DFT results

| compound | system | theory | remark | result |
|---|---|---|---|---|
| reaction H2* → 2 H* on Si-terminated NiSi2(111) precovered with 7.8 H per nm² | 1.15 nm² cell | harmonic transition-state theory on rev-vdW-DF2 | this method missed its lab check on clean surfaces' barriers; DFT didn't follow the whole path | base-10 logarithm of the forward reaction rate constant in s⁻¹ at 200 °C -1.0; base-10 logarithm of the forward reaction rate constant in s⁻¹ at 300 °C 0.8; base-10 logarithm of the forward reaction rate constant in s⁻¹ at 400 °C 2.1; log10 of the reverse rate coefficient in s⁻¹ per surface site at 300 °C, for unit coverages of the reacting species 6.1; log10(sr) at 300 °C, with sr the reactive sticking coefficient without blocking by the layer -10.7 |
| the reaction CH3NH2* → CH2NH2* + H* on Si/Ti-terminated Ti5Si3(0001) | - | harmonic transition-state theory on r2SCAN+rVV10//rev-vdW-DF2 | the same calculation in rev-vdW-DF2 missed its lab check on barriers; run without spin, with rev-vdW-DF2's change with spin added; the program warned about an electronic state | base-10 logarithm of the forward reaction rate constant in s⁻¹ at 200 °C 7.9; base-10 logarithm of the forward reaction rate constant in s⁻¹ at 300 °C 8.7; base-10 logarithm of the forward reaction rate constant in s⁻¹ at 400 °C 9.2; log10 of the reverse rate coefficient in s⁻¹ per surface site at 300 °C, for unit coverages of the reacting species -7.8; log10 of the reaction probability per gas-surface collision at 300 °C 0.0 |
| dissociation of adsorbed SiHCl3 into adsorbed SiHCl2 and Cl on the Br-covered, Si-terminated Mo3Si(110) surface (7.4 Br nm⁻²) | 1.35 nm² cell | harmonic transition-state theory on RPBE//rev-vdW-DF2 | the barrier may be too high, as the path starts above the reactants' lowest state; the layer rearranges into a higher form than its reference, and a lower one may exist; a lower path may have been missed; the reactant is unbound in this method, so this means little | base-10 logarithm of the forward reaction rate constant in s⁻¹ at 200 °C -25.0; base-10 logarithm of the forward reaction rate constant in s⁻¹ at 300 °C -18.7; base-10 logarithm of the forward reaction rate constant in s⁻¹ at 400 °C -14.2 |
| reaction CoF* → Co* + F* on the Co/Si-terminated CoSi2(110) surface | - | harmonic transition-state theory on optB88-vdW//rev-vdW-DF2 | the same calculation in rev-vdW-DF2 missed its lab check on barriers | base-10 logarithm of the forward reaction rate constant in s⁻¹ at 200 °C 4.9; base-10 logarithm of the forward reaction rate constant in s⁻¹ at 300 °C 6.1; base-10 logarithm of the forward reaction rate constant in s⁻¹ at 400 °C 7.0; log10 of the reverse rate coefficient in s⁻¹ per surface site at 300 °C, for unit coverages of the reacting species -12.8 |
| elementary step MoOF4* → MoOF3* + F* on NH-covered Mo(110) with 10.7 preadsorbed NH per nm² | 1.12 nm² cell | harmonic transition-state theory on RPBE//rev-vdW-DF2 | the barrier may be too high, as the path starts above the reactants' lowest state; the layer rearranges into a higher form than its reference, and a lower one may exist; may be too fast, as any rise to the separated fragments isn't counted | base-10 logarithm of the forward reaction rate constant in s⁻¹ at 200 °C 5.3; base-10 logarithm of the forward reaction rate constant in s⁻¹ at 300 °C 6.6; base-10 logarithm of the forward reaction rate constant in s⁻¹ at 400 °C 7.5; log10(sr) at 300 °C, with sr the reactive sticking coefficient without blocking by the layer -5.6 |
| AlCl3* dissociation to AlCl2* and Cl* on the Al/Sc-terminated Al3Sc(111) surface with 10.3 preadsorbed Sc atoms per nm² | 1.16 nm² cell | harmonic transition-state theory on RPBE//rev-vdW-DF2 | the program warned about an electronic state; an adsorbed state may be short-lived; it may split as it lands; the surface itself rearranges; may be too fast, as any rise to the separated fragments isn't counted | base-10 logarithm of the forward reaction rate constant in s⁻¹ at 200 °C 11.9; base-10 logarithm of the forward reaction rate constant in s⁻¹ at 300 °C 12.1; base-10 logarithm of the forward reaction rate constant in s⁻¹ at 400 °C 12.2 |
| Rh–ring bond cleavage in Rh(cyclo[CCHCHCHCH])(CH2CHCHCH2)* on Rh(111) to give adsorbed Rh(CH2CHCHCH2) and adsorbed cyclo[CCHCHCHCH] | - | harmonic transition-state theory on optB88-vdW//rev-vdW-DF2 | the same calculation in rev-vdW-DF2 missed its lab check on barriers; an adsorbate's ring lies on the surface, and has nearly left its metal | base-10 logarithm of the forward reaction rate constant in s⁻¹ at 200 °C 3.7; base-10 logarithm of the forward reaction rate constant in s⁻¹ at 300 °C 5.2; base-10 logarithm of the forward reaction rate constant in s⁻¹ at 400 °C 6.3 |
| the reaction Ir(MeCp)* + H* → Ir* + MeCpH* on Ir(100) | MeCpH: 1-methylcyclopentadiene | harmonic transition-state theory on optB88-vdW//rev-vdW-DF2 | the same calculation in rev-vdW-DF2 missed its lab check on barriers; only an estimate, as no saddle converged | log10(kf/s⁻¹) at 200 °C, per site at unit coverages -9.3; log10(kf/s⁻¹) at 300 °C, per site at unit coverages -5.5; log10(kf/s⁻¹) at 400 °C, per site at unit coverages -2.9; log10 of the reverse rate coefficient in s⁻¹ per surface site at 300 °C, for unit coverages of the reacting species 2.1 |
| the reaction Ru(EtCp)(dmpd)* → Ru(dmpd)* + (EtCp)* on Ru(0001) precovered with 1.3 dmpd per nm² | 1.59 nm² cell, dmpd: 2,4-dimethylpentadienyl | harmonic transition-state theory on optB88-vdW//rev-vdW-DF2 | the same calculation in rev-vdW-DF2 missed its lab check on clean surfaces' barriers; the path may rise further; a lower path may have been missed; only an estimate, as no saddle converged; may be too fast, as any rise to the separated fragments isn't counted | base-10 logarithm of the forward reaction rate constant in s⁻¹ at 200 °C -5.6; base-10 logarithm of the forward reaction rate constant in s⁻¹ at 300 °C -2.3; base-10 logarithm of the forward reaction rate constant in s⁻¹ at 400 °C 0.0; log10(sr) at 300 °C, with sr the reactive sticking coefficient without blocking by the layer -7.9 |
| reaction AlH2(hfac)* → AlH2* + hfac* on Al/Cu-terminated η2-CuAl(001) (axes b < c < a) | hfac: hexafluoroacetylacetonate | harmonic transition-state theory on rev-vdW-DF2 | this method missed its lab check on barriers; only an estimate, as no saddle converged | base-10 logarithm of the forward reaction rate constant in s⁻¹ at 200 °C 0.1; base-10 logarithm of the forward reaction rate constant in s⁻¹ at 300 °C 2.5; base-10 logarithm of the forward reaction rate constant in s⁻¹ at 400 °C 4.1; log10 of the reverse rate coefficient in s⁻¹ per surface site at 300 °C, for unit coverages of the reacting species 8.8; log10 of the reaction probability per gas-surface collision at 300 °C 0.0 |
| surface reaction NH3* + F* → NH2* + HF* on NiSi(010) (setting b < a < c) with a mixed Ni/Si surface termination | - | harmonic transition-state theory on r2SCAN+rVV10//rev-vdW-DF2 | the same calculation in rev-vdW-DF2 missed its lab check on barriers | log10(kf/s⁻¹) at 200 °C, per site at unit coverages -4.0; log10(kf/s⁻¹) at 300 °C, per site at unit coverages -0.6; log10(kf/s⁻¹) at 400 °C, per site at unit coverages 1.8; log10 of the reverse rate coefficient in s⁻¹ per surface site at 300 °C, for unit coverages of the reacting species 12.6 |
| reaction Mo((CH3)3CNH2)((CH3)3CN)(NH)* → Mo((CH3)3CN)(NH)* + (CH3)3CNH2* on Mo/N-terminated β-Mo2N(001) | - | harmonic transition-state theory on r2SCAN+rVV10//rev-vdW-DF2 | the same calculation in rev-vdW-DF2 missed its lab check on barriers | base-10 logarithm of the forward reaction rate constant in s⁻¹ at 200 °C 8.6; base-10 logarithm of the forward reaction rate constant in s⁻¹ at 300 °C 9.6; base-10 logarithm of the forward reaction rate constant in s⁻¹ at 400 °C 10.4 |